Relaxed structures from a DFT study of the gas-phase ligand exchange Cu(P(CH3)3)(acac) + AlCl3 → Cu(P(CH3)3)Cl + Al(acac)Cl2; acac: acetylacetonate

They can include metastable forms and fragments. Learned potentials proposed many of the starting structures.

The products' complex (1 Al, 8 C, 3 Cl, 1 Cu, 16 H, 2 O and 1 P atoms, singlet), relaxed in ωB97X-D3(BJ):
32
pbc="F F F"
Cu 1.626 0.352 0.265
C -1.29 -0.567 2.414
H -1.703 -1.18 3.225
H -1.893 0.34 2.268
H -0.262 -0.269 2.684
C -1.18 -1.325 1.131
O -1.028 -0.597 0.072
C -1.184 -2.723 1.115
H -1.308 -3.245 2.062
C -0.868 -3.477 -0.021
C -0.684 -4.96 0.061
H -1.012 -5.367 1.025
H 0.39 -5.17 -0.073
H -1.223 -5.445 -0.765
O -0.678 -2.965 -1.19
C -0.546 2.559 -1.06
H -0.67 1.91 -1.938
H -1.272 2.243 -0.298
H -0.746 3.601 -1.352
P 1.141 2.375 -0.407
C 1.246 3.693 0.845
H 0.983 4.674 0.419
H 2.269 3.734 1.247
H 0.563 3.463 1.675
C 2.18 3.001 -1.762
H 1.859 4.004 -2.081
H 3.228 3.041 -1.432
H 2.11 2.307 -2.611
Al -0.761 -1.228 -1.584
Cl 2.094 -1.488 1.264
Cl -2.437 -0.752 -2.767
Cl 1.054 -0.539 -2.431

The reactants' complex (1 Al, 8 C, 3 Cl, 1 Cu, 16 H, 2 O and 1 P atoms, singlet), relaxed in ωB97X-D3(BJ):
32
pbc="F F F"
Cu 0.241 0.787 -0.313
C 4.26 -0.801 -0.136
H 4.888 -0.633 0.753
H 4.428 -1.839 -0.463
H 4.554 -0.105 -0.932
C 2.806 -0.596 0.225
O 2.192 0.328 -0.334
C 2.254 -1.508 1.206
H 2.898 -2.332 1.518
C 1.042 -1.398 1.833
C 0.603 -2.374 2.886
H -0.378 -2.788 2.606
H 0.473 -1.842 3.841
H 1.326 -3.19 3.017
O 0.178 -0.443 1.553
C -2.62 -0.417 -1.704
H -2.982 -0.624 -0.687
H -3.476 -0.214 -2.366
H -2.079 -1.302 -2.069
P -1.485 1.002 -1.643
C -2.567 2.396 -1.214
H -2.938 2.252 -0.189
H -1.984 3.327 -1.236
H -3.415 2.472 -1.911
C -1.11 1.298 -3.402
H -2.031 1.416 -3.994
H -0.528 0.454 -3.8
H -0.5 2.209 -3.496
Al -0.783 0.762 2.447
Cl -2.827 0.389 1.994
Cl -0.113 2.585 1.501
Cl -0.328 0.727 4.51
